Computed values

Crystal  Symmetry  Theory  Remark  Energy of mixing from NpAs and NpP in the Pm-3m structure [meV/atom]
Np2AsP  P4/mmm  HSE06 hybrid DFT  doubtful: it includes the strain energy of another functional's geometry  13.96
Np4AsP3  Im-3m  OFR2  doubtful: it includes the strain energy of another functional's geometry  10.62